First-principles data

We ran hybrid DFT (HSE06) on BiBaAsB$_2$O$_7$ (space group #146) (remark: doubtful: it includes the strain energy of another functional's geometry) and found that its formation energy referenced to the R32 phases of BaAs$_2$B$_2$O$_7$ and BaBi$_2$B$_2$O$_7$ is -3.861 meV atom⁻¹.